DFT results

LaIn (space group I4/mmm) by PBEsol → formation energy -0.54 eV per atom
D022 NbPd3 (space group I4/mmm), (100) surface, 3.9 Å film by r²SCAN → density of states within about 0.2 eV of the Fermi level 1.119 states/eV per atom
ordered Sc₀.₆₂₅Al₀.₃₇₅N (space group Cmm2) by PET-MAD-S 1.6+D3(BJ) (machine-learned potential) → formation energy -1.95 eV per atom
orthorhombic CaCl₂(010) surface (space group Pnnm), film 9.6 angstroms in thickness by MACE-MPA-0+D3(BJ) (machine-learned potential) → surface energy 0.40 J/m²
CoNi₂Si₆ (space group Immm) by PBEsol → density of states within about 0.4 eV of the Fermi level 0.168 states/eV per atom
PtSeTe (space group P3m1), Bi substituting for Te, 1 in 9 by SCAN (remark: doubtful: it includes the strain energy of another functional's geometry) → substitution energy 0.16 eV
Al₃Sb₂As (space group P3m1), point defect Hg_Al (next to 1 As and 3 Sb), 1/12 substitution by PBE+D3 (remark: doubtful: it includes the strain energy of another functional's geometry) → substitution energy 1.22 eV
CoIr (space group P4/mmm) by optB88-vdW → volume 12.7 Å³ per atom